We ran r²SCAN on tetragonal DyNiB4 (I4/mmm, No. 139) (remark: 4f moments left out) and found that its magnetic moment is 0.0 μB/atom. We ran r²SCAN on ZrTa2C2 (Immm) and found that its magnetic moment is 0.0 μB/atom. When cubic Re3Al2B (P4132, No. 213) is calculated with r²SCAN, the magnetic moment is 0.0 μB/atom. We ran r²SCAN on rhombohedral molybdenum diboride (R-3m, No. 166) and found that its magnetic moment is 0.0 μB/atom. When hexagonal Ho3Tm (P-6m2, No. 187) is calculated with r²SCAN (remark: 4f moments left out), the magnetic moment is 0.0 μB/atom. When triclinic Tl3InNb4O8F8 (P1, No. 1) is calculated with r2SCAN+rVV10, the magnetic moment is 0.0 μB/atom. We ran r²SCAN on monoclinic CuGe2P3 (Cc, No. 9) and found that its magnetic moment is 0.0 μB/atom. We ran r2SCAN+rVV10 on PdBi2 (Fm-3m) and found that its magnetic moment is 0.0 μB/atom.